At the PBEsol level, the band of the O-H stretch of weakly hydrogen-bonded OH bonded to Si (the lower in wavenumber of 2 such; one mode per cell) at the reacting site before the step In-O-H* + HfCl4 → In-O-HfCl3* + HCl (earlier: InMe3 binds at O-H and loses Me as CH4, then H2O replaces the grafted group's Me with OH, releasing CH4 (twice)) on OH-terminated α-cristobalite SiO2(101) with 4.9 single Si-OH groups per nm² (A_cell = 1.6 nm²) (remark: not checked against measurements; rough, from few k-points) shows an in-plane IR intensity per cell (x + y) of 530 km/mol.
According to rev-vdW-DF2, the band of the symmetric Si-Cl stretch of Cl bonded to Si (mixed with the Si-Si stretch of Si bonded to three Cl and Si; motion of the slab's own bonds; one mode per cell) at the reacting site after the step Si-H* + SiCl4 → Si-SiCl3* + HCl on H-terminated Si(100)-(2×1) (one H per dimer atom) (A_cell = 1.2 nm²) (remark: not checked against measurements; the product may have lower forms; less sure, as it couples to atoms that were held) has an IR intensity per cell with the field normal to the surface of 8.8 km/mol.
At the PBEsol level, the band of the O-H stretch of OH bonded to two Al (3 modes per cell) at the reacting site after the step O-H* + (O)2MoF4* → (O)3MoF3* + HF (earlier: MoF6 binds at O-H and loses F as HF, then the grafted group loses F as HF to another O-H) on hydroxyl-terminated α-Al2O3(0001) (15.3 μ-OH/nm²) (A_cell = 1.4 nm²) (remark: not checked against measurements; the product may have lower forms) shows an IR intensity per cell with the field normal to the surface of 37 km/mol.
At the PBEsol level, the band of the umbrella of CH3 bonded to C (2 modes per cell) at the reacting site after the step ZnEt* → Zn* + Et* (earlier: ZnEt2 dissociates at its bond to Et) on bare Ir(111) (1.0 nm² cell) (remark: not checked against measurements; the product may have lower forms) shows an IR intensity per cell with the field normal to the surface of 0.5 km/mol.
At the r2SCAN+rVV10 level, the band of the Ge-O stretch of OH bonded to Ge (3 modes per cell) at the reacting site before the step O-H* + MoO2Cl2 → O-MoO2Cl* + HCl on Ge(100)-(2×1) surface made up of H–Ge–Ge–OH dimers with all OH groups on one side of the row (A_cell = 1.3 nm²) (remark: not checked against measurements) shows an IR intensity per cell with the field normal to the surface of 77 km/mol.
At the rev-vdW-DF2 level, the band of the antisymmetric Si-N stretch of N bonded to Hf and two Si (one mode per cell) at the reacting site after the step N-H* + HfBr4 → N-HfBr3* + HBr on NH2/NH-terminated β-Si3N4(0001) (6.0 NH2 nm⁻², 6.0 NH nm⁻²) (A_cell = 1.5 nm²) (remark: not checked against measurements; the product may have lower forms) shows an IR intensity per cell with the field normal to the surface of 47 km/mol.
According to r2SCAN+rVV10, the band of the O-H stretch of hydrogen-bonded OH bonded to two Hf (one mode per cell) at the reacting site before the step O-HfCl3* + H2O → O-HfCl2(OH)* + HCl (earlier: HfCl4 binds at O-H and loses Cl as HCl) on amorphous HfO2 with 6.7 OH per nm² (1.2 nm² cell) (remark: not checked against measurements; one small patch, and a learned potential made the glass) has an IR intensity per cell with the field normal to the surface of 290 km/mol.
According to rev-vdW-DF2, the band of the bend of OH bonded to two Zn (the lower in wavenumber of 2 such; one mode per cell) at the reacting site after the step O-H* + HfCl4 → O-HfCl3* + HCl on a-InGaZnO4 (6.9 OH/nm²) (A_cell = 1.2 nm²) (remark: not checked against measurements; one small patch, and a learned potential made the glass; the product may have lower forms) has an IR intensity per cell with the field normal to the surface of 0.0 km/mol.
According to rev-vdW-DF2, the band of the rock of CH3 bonded to three Mo (the higher in wavenumber of 2 such; one mode per cell) at the reacting site after the step NMe2* → NMe* + CH3* (earlier: NMe2 is adsorbed alone) on bare Mo(110) (1.1 nm² cell) (remark: not checked against measurements; the product may have lower forms) has an IR intensity per cell with the field normal to the surface of 0.0 km/mol.
At the r2SCAN+rVV10 level, the band of the bend of CH bonded to two C and Ru (the 3rd highest in wavenumber of 7 such; 2 modes per cell) at the reacting site after the step RuCp2 → Ru(C5H5)* + C5H5* on bare Ru(0001) (1.0 nm² cell) (remark: not checked against measurements; the product may have lower forms) shows an IR intensity per cell with the field normal to the surface of 0.0 km/mol.